Simulation summary

Compound, Symmetry, System, Method, Remark, Result
monoclinic Ca5Ag, C2/m, "neutral Ca-site vacancy (10-fold site), 36-site supercell", DFT-HSE06, -, DOS within ~0.4 eV of EF 0.826 states/eV per atom
rhombohedral RbCrSe2(11-20) surface, R3m, d_slab = 3.8 Å, BLYP, -, magnetization M 0.8 μB/atom
Cd5ZnS2Te4, P1, -, DFT-HSE06, -, lattice parameter along the a axis 4.432 angstrom; lattice parameter b 7.707 angstrom; c 11.65 angstrom
tetragonal MoRu4Al3, I4/mmm, -, DFT-r2SCAN, -, atomic volume 14 Å³ per atom
tetragonal BaNi2Ga2(100) surface, I4/mmm, d_slab = 6.2 Å, DFT-r2SCAN, -, computed band gap 0.0 eV
tetragonal V5Rh4Pd, P4/mmm, -, OFR2, doubtful: it includes the strain energy of another functional's geometry, E_form -0.3 eV atom⁻¹
rhombohedral Ga2PbBr6, R3, "neutral Pb antisite on the Ga site (site 1 of 2), 36-atom supercell, elemental reference states", HSE06+D3(BJ), doubtful: it includes the strain energy of another functional's geometry, formation energy 0.9 eV
trigonal ZrTi2Te6, P-31m, -, r²SCAN+rVV10, -, atomic volume 29 Å³ per atom
rhombohedral In3Al2Sb5(11-20) surface, R3m, d_slab = 9.0 Å, PET-OMat-S (machine-learned potential), -, specific surface energy 0.4 J m⁻²
hexagonal Mg3ZnAl3, P63/m, "substitutional Ga on the Al site, 1/12 substitution", DFT (LDA), doubtful: it includes the strain energy of another functional's geometry, ΔE_sub -0.2 eV
orthorhombic Sr2MgAu3Al4, C222, "substitutional Pb on the Al site (site 1 of 3), 1/12 substitution", r²SCAN+SOC, -, ΔE_sub 0.9 eV
monoclinic TaW2S3Se3, Cm, "nanosheet, 1-layer-thick film", r²SCAN+D3(BJ), -, avg. NN distance rNN 2.455 angstrom; thickness d from the bottommost to the topmost atom 3.225 angstrom; lattice parameter along the a axis 3.300 angstrom; lattice parameter b 17.16 angstrom
Ni5SnAs2, -, "(001) slab, thickness ≈ 11 Å, indices referred to the ordered cell, Bi substituted for the outermost As", AM05, -, DOS within ~0.2 eV of EF 0.651 states/eV per atom
tetragonal Mg7InSn2(100) surface, I4/mmm, d_slab = 9.6 Å, DFT-r2SCAN, -, DOS within ~0.2 eV of EF 0.262 states/eV per atom
HfTa2SnSe8, P2/m, "sheet, 1 layer", r²SCAN+D3(BJ), -, cleavage energy Ecl 0.4 J m⁻²
triclinic Zr6ZnN, P-1, "substitutional Hf on the Zr site (13-fold site), 1/18 substitution", DFT-r2SCAN, -, ΔE_sub 0.1 eV
tetragonal IrIn3, P42/mnm, "substitutional Al on the In site (8-fold site), 1/24 substitution", BEEF-vdW, -, DOS within ~0.4 eV of EF 0.300 states/eV per atom
orthorhombic Au7CuIn2Sb2, Fmmm, "substitutional Zn on the Au site (6-fold site), 1/14 substitution", DFT-r2SCAN, doubtful, DOS within ~0.4 eV of EF 0.390 states/eV per atom
PdAuAl4, -, "(101) film, about 14 Å thick ({111} on the underlying cubic axes), with In for the outermost Al", optB86b-vdW, -, E_vac − EF 4.1 eV
monoclinic Cd3SeTe2, Cm, "neutral Se-site vacancy (site 2 of 2), 36-site supercell", HISS, -, computed largest energy gap near the Fermi level 2.072 eV; computed electronic gap between occupied and empty levels 2.072 eV
trigonal Rb2LiRhH6, P-3m1, -, DFT-HSE06, -, lattice parameter along the a axis 5.993 angstrom; c 4.918 angstrom; ρ 3.114 g/cm³; avg. NN distance rNN 1.966 angstrom; shortest interatomic distance 1.668 angstrom
orthorhombic CaY2Se4(110) surface, Imma, d_slab = 11.6 Å, HSEsol+SOC, -, electron affinity (EA) 3.4 eV
trigonal ZrTa3W8, P3m1, -, DFT-PBEsol, -, bulk modulus B 258 GPa
monoclinic InGa2AlSe6(110) surface, C2/c, d_slab = 8.4 Å, HSE12, -, ionisation energy 6.6 eV
monoclinic FeCo4Ni8(100) surface, C2/m, d_slab = 3.9 Å, DFT-HSE06, -, E_vac − EF 4.0 eV
tetragonal CoGaGe(100) surface, P4/nmm, d_slab = 9.8 Å, DFT-PBEsol, -, magnetization M 0.0 μB/atom
trigonal RbKAg2Te2, P-3m1, "substitutional Pb on the Ag site, 1/8 substitution", DFT-r2SCAN, -, total spin moment ms of the cell 1 Bohr magnetons; maximum local spin moment 0.347 Bohr magnetons
monoclinic Zn2SnAs3(010) surface, Cc, d_slab = 18.3 Å, DFT-HSE06, -, computed band gap 0.0 eV
RbHgBr3, C2/m, -, DFT-PBEsol, -, computed direct band gap 2.167 eV
Y4N2Te3, C2/m, -, PET-MAD-S 1.6 (machine-learned potential), -, E_form -1.8 eV atom⁻¹
InTeI, C2/m, "neutral In-on-Te antisite, 36-atom cell, from the pure elements", r²SCAN+D3(BJ), -, formation energy 2.2 eV
tetragonal Pd5Se8, I-4m2, "neutral Se interstitial, in the palladium-rich limit, using a cell of 26 atoms", r²SCAN+SOC, doubtful: it includes the strain energy of another functional's geometry, formation energy 1.1 eV